DFT results

CaTlGaN2 in Cm was studied in PBE (remark: doubtful: it includes the strain energy of another functional's geometry), where its ΔEf equals -0.16 eV/atom. zinc-blende Si0.5Ge0.5 was studied in optB88-vdW, where its ΔEf equals 0.05 eV/atom. Within LDA, ordered In0.8Ga0.2As in Imm2 (remark: doubtful: it includes the strain energy of another functional's geometry) is found to have a ΔEf of -0.22 eV/atom. Within PET-MAD-S 1.6 (machine-learned potential), Tl2PbSnI6 in P4/mmm is found to have a ΔEf of -0.71 eV/atom. Within PET-OMAD-S (machine-learned potential), Os2AuZn4Ga in R-3m is found to have a ΔEf of 0.26 eV/atom. AlBN2 in P3m1 was studied in rev-vdW-DF2, where its ΔEf equals -0.72 eV/atom. Within PBE, lithium indium ditelluride (LiInTe2) in R3m is found to have a ΔEf of -0.57 eV/atom. PbSrHf2O6 in P-6m2 was studied in LAK, where its ΔEf equals -2.86 eV/atom.